Computed values

Formula  Space group  Case  Theory  Remark  Surface formation energy [J/m^2]
CoNi2Se4  C2/m, #12  (010) facet, 7.2 Å film  HSE06  doubtful: it includes the strain energy of another functional's geometry  0.44
sanguite (KCuCl3)  P21/c  (001) surface, 8.6 Å film  r2SCAN  not the ground state; doubtful: it includes the strain energy of another functional's geometry  0.41
Mg3In2Ga  Cmmm, #65  (010) facet, 6.8 Å film  LDA  doubtful: it includes the strain energy of another functional's geometry  0.74
LaRuPdSi2  I-4m2  (100) surface, 10.3 Å film  HSE06  doubtful: it includes the strain energy of another functional's geometry  1.70